DFT results

Al(OH)3 [P212121] / derived from the RPA on the volume (on r2SCAN's orbitals) / density (RPA): 2.702 g/cm3; vs expt.: Al(OH)3 (gibbsite, P21/c): density 2.4 g/cm³ (average for mineral)
FeB-type LaSi / derived from the RPA on the volume (on r2SCAN's orbitals) / density (RPA): 5.46 g/cm3; vs expt.: density 5.386 g/cm³ (orthorhombic, X-ray density)
InAlO3 [R3c] / derived from the RPA on the volume (on r2SCAN's orbitals) / density (RPA): 6.17 g/cm3
alpha-NaS₂Sb / derived from the RPA on the volume (on PBEsol's orbitals) / density (RPA): 3.65 g/cm3; vs expt.: NaS2Sb (β, NaCl type, high-temperature modification, Fm-3m): density 3.6 g/cm³ (X-ray density)
AlCo₄Fe [C2/m] / derived from the RPA on the volume (on r2SCAN's orbitals) / density (RPA): 7.57 g/cm3
Zn3Ta2O8 [C2/c] / derived from the RPA on the volume (on r2SCAN's orbitals) / density (RPA): 7.125 g/cm3
H₃NO₆Sr₂ [P6̄2m] / derived from the RPA on the volume (on r2SCAN's orbitals) / density (RPA): 3.603 g/cm3